Q: What does DFT-HSE06 give for Cs3La2ScSe6 (cesium lanthanum scandium selenide) (C2/m)?
A: The computed minimum vertical gap between the valence and conduction bands is 2.96 eV, the computed Eg^SOC is 2.52 eV and the computed minimum direct band gap with spin-orbit coupling is 2.92 eV.

Task: estimate the DFT-r2SCAN result for Re3Ba5O15Br (P63cm).
Answer: Bader volume averaged over Ba sites 23.7 Å³, Bader volume averaged over Re sites 10.4 Å³, Bader volume averaged over O sites 14.9 Å³ and Bader volume averaged over Br sites 37.7 Å³